First-principles data

gas-phase reaction Al(SMe)3 → Al(SMe)2 + SMe
functional: ωB97M(2)//PBE0-D3(BJ)
remark: not checked against measurements
bond dissociation enthalpy at 298 K: 370.4 kJ/mol

monoclinic ZrO2, space group P21/c, doped with gadolinium (6.25% of cation sites) and containing 1.56% compensating oxygen vacancies, epitaxially strained to the (001) plane of the polar phase at -1% biaxial strain, in its own lowest-energy orientation, single Zr30Gd2O63 SQS
functional: r2SCAN+rVV10
remark: not checked against measurements
mean static permittivity (at fixed strain): 18.9
static permittivity normal to the film (at fixed strain, with its long axis along the film's normal and its twofold axis in the film's plane): 16.2
mean optical permittivity: 4.82
lowest principal static permittivity (at fixed strain): 16.0
middle principal static permittivity (at fixed strain): 19.9
highest principal static permittivity (at fixed strain): 20.8

Ti2Rh (I4/mmm), r2SCAN structure
functional: PBEsol + Boltzmann transport with a constant mean free path
remark: the same calculation in r2SCAN missed its lab check
apparent carrier density from the size of the mean Hall coefficient at 295 K: 8.23 ×10²² cm⁻³
Hall mobility at 295 K per nm of mean free path: 0.518 cm²/(V s)

α-AlF3(01-12) decorated with a single added AlF3 unit, reaction Al(NH3)2* + 3 F* → AlF3(NH3)2(g) at the added Al atom (originally bonded to 5 F), 1.92 nm² slab cell
functional: HSE06-D3(BJ)//r2SCAN+rVV10
remark: not checked against measurements; a state may be metastable
desorption energy of the etch product: 3.32 eV

an extra Ga atom in amorphous SiO2 of ordinary density, built by bond switching, charge 0, mean over cells' lowest sites
functional: HSE06 on r2SCAN geometries
remark: not checked against measurements; the glass is a bond-switching model
solution energy (against a free Ga atom): -0.05 eV

clean (0001) facet of Ru, reaction HBpin → B(pin)* + H* (HBpin = pinacolborane), in-plane cell area 1.01 nm²
functional: rev-vdW-DF2//r2SCAN+rVV10
remark: not checked against measurements
reaction energy (from the separated reactants to the adsorbed products): -1.69 eV

rutile germanium dioxide, V_{Ge}, charge -3, spin 1/2, about C1 symmetry, nucleus: Ge with 6 O at 1.74 to 1.97 Å, 1.91 Å from the atom with the most spin
functional: PBEsol on HSE06 geometries
quadrupole coupling eQVzz/h of ⁷³Ge: 29.2 MHz
net spin on the atom (in its Voronoi cell): -0.006 electrons

aqueous half-reaction [Cu(S2O3)(H2O)3] + e⁻ ⇌ [Cu(S2O3)(H2O)3]⁻, ligand, in any protonation state: thiosulfate
functional: ωB97M-V/SMD//B3LYP-D4 with 12 explicit outer waters
remark: the method's mean absolute error on like measurements is 0.19 V
standard reduction potential vs SHE: 0.36 V

TiCl4 adsorbed on a clean 4H-SiC (11-20) slab, not dissociated, surface concentration 0.93E14 cm-2
functional: RPA+rSE@PBEsol//r2SCAN+rVV10
remark: not checked against measurements
adsorption energy (negative if bound): -3.08 eV

gaseous W(O)Me, name: methyloxotungsten
functional: binary-encounter-Bethe (BEB) theory on Hartree-Fock orbitals with an ωB97M-V threshold
remark: not checked against measurements; Hartree-Fock's electronic state may differ from DFT's
electron-impact ionization rate coefficient (Maxwellian electrons, kT = 2 eV): 3.5e-16 m³/s
electron-impact ionization rate coefficient (Maxwellian electrons, kT = 3 eV): 2.4e-15 m³/s
electron-impact ionization rate coefficient (Maxwellian electrons, kT = 5 eV): 1.4e-14 m³/s
electron-impact ionization rate coefficient (Maxwellian electrons, kT = 10 eV): 6.7e-14 m³/s

a free film of brookite (Pbca) TiO2, bare, from bulk and surface energies alone
functional: one-shot HSE06 on r2SCAN+rVV10 orbitals and geometries
remark: the same calculation in r2SCAN+rVV10 missed its lab check; probably wrong, as the bulk phases come out in the wrong order
thickness above which it is more stable than the rutile (P42/mnm) phase (at that phase's density): 2.5 nm

BaTiO3 perovskite with 2 Y on Ti sites and 1 oxygen vacancy per 8 f.u., minimum-energy configuration among those sampled, fully optimized, P1 symmetry, a ≤ b ≤ c in pseudocubic notation, monodomain, clamped-cell response at 0 K
functional: GGA-PBEsol
remark: the same calculation in r2SCAN+rVV10 missed its lab check
mean static permittivity: 28.1
static permittivity along a: 27.5
static permittivity along b: 27.5
static permittivity along c: 29.2